First-principles data

1. Zn_Hf near the a-HfO2/a-In3GaZn2O8 interface, 2.0 Å into the amorphous HfO2 from interface 1, at a site bonded to 8 O: TASK (remark: one site in one model; one charge is only metastable; includes a wider rearrangement of the stack; involves a charge at which the stack's own anions bond to each other; the same calculation in HSE06 missed its lab check) E(+1/0) − E_V, with E_V of amorphous In3GaZn2O8 -0.16 eV